Calculated properties

Within r2SCAN meta-GGA, V_Cd (q = 0) in orthorhombic MgCdZn2O4 [#65] (32-atom simulation cell) is found to have an average outward displacement of the defect's nearest neighbors of 0.056 angstrom and a maximum change in position of a host atom of 0.134 angstrom.

SrMgZn2 [R-3m] was studied in DFT (PBEsol), where its lowest zone-center optical phonon frequency (negative if imaginary) equals 79.34 cm^-1.

NiCu2Al [I-4m2] was studied in DFT (PBEsol), where its single-crystal elastic constant C13 equals 156.3 GPa, its single-crystal elastic constant C33 equals 201.4 GPa, its single-crystal elastic constant C44 equals 106.7 GPa, its VRH Poisson's ratio equals 0.340, its speed of sound (longitudinal, polycrystalline) equals 5.734 km s⁻¹ and its isotropic aggregate V_S equals 2.825 km s⁻¹.

Within DFT (PBEsol), a (101) slab of tetragonal Sr5AgZn4 [#123] (3.7-Å-thick slab) is found to have a N(E) within ~0.2 eV of E_F of 1.018 states/eV per atom.